First-principles data

Cu2Sb-type MnAlGe (space group P4/nmm, No. 129) was studied in PBEsol, where its near-Fermi-level density of states (DOS, window half-width ≈ 0.2 eV) equals 0.564 states/eV per atom, its spin polarization around the Fermi energy equals -37.52 % and its largest atomic spin magnetic moment equals 1.808 μB. Experimentally, it has an ordered moment of 1.7 μB (Cu2Sb type, for Mn, M(I) site). Within PBEsol, C substituting for Ge in GeSi5 (space group P-1) (1 in 4) is found to have a ΔE_sub of 1.60 eV. A nanosheet of alpha-GeSe (layer count 3) was studied in rev-vdW-DF2, where its cleavage energy equals 0.51 J m-2. the tetragonal LaCuOSe(1 0 0) surface (space group P4/nmm, No. 129) (4.0-Å-thick slab) was studied in HSE06, where its electron affinity (EA) equals 2.48 eV. Within PBEsol, the orthorhombic Ta2O5(0 1 0) surface (space group Pmmn, No. 59) (13.0-Å-thick slab) is found to have a VBM depth below vacuum of 5.63 eV. the orthorhombic WMn2B4(0 1 0) surface (space group Immm, No. 71) (7.7-Å-thick slab) was studied in PBE, where its mean nearest-neighbour (NN) spacing equals 1.952 angstrom, its distance between the top and bottom atomic planes of the slab equals 6.300 angstrom and its shortest interatomic distance equals 1.755 angstrom. Within PBEsol, the monoclinic HfTiO4(0 0 1) surface (space group C2/m, No. 12) (14.4-Å-thick slab) is found to have a computed E_gap of 2.63 eV. Experimentally, HfTiO4 (orthorhombic, Pbcn) has an optical gap of 3.42 eV (nanostructure, nanocrystalline sputtered film, allowed indirect transition, optical transmission). Within PBEsol, the orthorhombic Cd3SSeTe(1 0 0) surface (space group Imm2, No. 44) (8.9-Å-thick slab) is found to have an electron affinity (EA) of 4.37 eV. A substitutional chromium impurity at the molybdenum site (next to 6 Se) in hexagonal MoSeTe (space group P-6m2, No. 187) (1 in every 8 substituted) was studied in rev-vdW-DF2 (remark: doubtful), where its ΔE_sub equals 0.88 eV. Within PW91, a neutral Se vacancy (site 3 of 3) in a sheet of WSSe (27-atom cell) (remark: doubtful) is found to have an electron affinity (EA) of 4.40 eV. A nanosheet of Bi2SeTe2 was studied in PBEsol, where its cell length a equals 4.265 angstrom, its mean nearest-neighbour (NN) spacing equals 3.037 angstrom, its vertical distance between the top and bottom atoms equals 7.201 angstrom and its mean interatomic distance between selenium and its 6 nearest neighbouring atoms equals 3.073 angstrom. Within GFN1-xTB (tight binding), O substituting for N (site 1 of 2) in beta-Si3N4 (space group P63/m) (1 in 16) is found to have a computed widest gap in the density of states around E_F of 4.106 eV and a computed energy separation between the highest filled and lowest empty states of 0.000 eV. When undoped Si3N4 (amorphous) is measured, the band gap is 5.0 eV (stoichiometric).